Calculated properties

ordered Hf0.5Zr0.5O2 [Pc, no. 7], hydrogen interstitial neighboring silicon incorporated on the hafnium sublattice, orthorhombic (polar), alternately stacked (001) planes of Hf and Zr, defect charge -1, C1 point symmetry; RPBE at r²SCAN's lattice; H–Si bond length at the defect 1.406 angstrom
4H-SiC [P63mc, no. 186], hydrogen interstitial neighboring sulfur incorporated on the carbon sublattice, polytype 4H, total charge Q = +1, local symmetry Cs; DFT-r2SCAN; smallest bond length r(H–Si) at the defect centre 1.502 angstrom; total spin magnetic moment 0 μB
beta-Si3N4, hydrogen interstitial neighboring a vacant nitrogen site, Cs geometry, charge q = -3; PBEsol at r²SCAN's lattice; H–Si bond length at the defect 1.598 angstrom
diamond cubic Si [Fd-3m, no. 227], hydrogen interstitial neighboring a substitutional bismuth atom, charge state 0, C_3v symmetry; HSE06 at r²SCAN's lattice; length of the H–Si bond at the defect center in a supercell of 64 lattice sites with single-k-point sampling 1.541 angstrom
zinc-blende Si0.5Ge0.5, hydrogen interstitial, chemically ordered alloy, defect charge -1, point group C_3v; RPBE at r²SCAN's lattice; length of the H–Si bond at the defect center in a supercell of 64 lattice sites with single-k-point sampling 1.615 angstrom
α-quartz SiO2, hydrogen interstitial neighboring a vacant oxygen site, C1-symmetric defect with net charge -1; RPBE at r²SCAN's lattice; H–Si bond length at the defect 1.525 angstrom
sapphire (Al2O3), hydrogen interstitial neighboring silicon incorporated on the aluminum sublattice, C3-symmetric defect with net charge -1; HSE06 at r²SCAN's lattice; H–Si bond length at the defect 1.403 angstrom
diamond-cubic Ge [Fd-3m, no. 227], hydrogen interstitial neighboring a substitutional silicon atom, at the experimental lattice parameters, charge state -1, C_3v symmetry; DFT-HSE06 (remark: the cell may be too small); length of the H–Si bond at the defect center in a supercell of 64 lattice sites with single-k-point sampling 1.566 angstrom